Simulation summary

According to BEEF-vdW, the (100) surface of TaB2 (I41/amd) (4.8 Å film) has a near-Fermi-level density of states (DOS, window half-width ≈ 0.2 eV) of 0.413 states/eV per atom. At the HSE06+D3(BJ) level, a 2D slab of monoclinic MoTaSe4 (Pm, monoclinic) (2-layer) shows a near-Fermi-level density of states (DOS, window half-width ≈ 0.2 eV) of 0.353 states/eV per atom. According to GGA-PBEsol, cubic Co2ZrMg (Fm-3m, cubic) has a near-Fermi-level density of states (DOS, window half-width ≈ 0.2 eV) of 0.414 states/eV per atom, a Fermi-surface average of v_F of 3.456 10⁵ m/s, a modulus of rigidity (Hill average) of 71.70 GPa, an isotropic Young's modulus in the Voigt–Reuss–Hill (VRH) scheme of 184.7 GPa, an elastic constant C11 of 227.5 GPa and an elastic constant C12 of 103.8 GPa. According to r²SCAN, the (010) facet of orthorhombic TiSiGe (Fdd2, orthorhombic) (10.8 Å thick film) has a near-Fermi-level density of states (DOS, window half-width ≈ 0.2 eV) of 0.632 states/eV per atom.